Simulation summary

| Formula | Case | Method | Spin population summed over all Ca atoms [electrons] | Spin population summed over all Ga atoms [electrons] | Spin population summed over all Hf atoms [electrons] | Spin population summed over all O atoms [electrons] |
|---|---|---|---|---|---|---|
| monoclinic gallia | Ca-Hf pair (Ca<sub>Ga</sub>–Hf<sub>Ga</sub>), S = 1/2 center of charge +1 and roughly C1 symmetry, on one Ga site coordinated by 6 O at 2.00 Å on average and another by 6 O at 2.00 Å on average | DD-PBE0 on HSE06 geometries | 0.00 | -0.01 | 0.00 | 1.01 |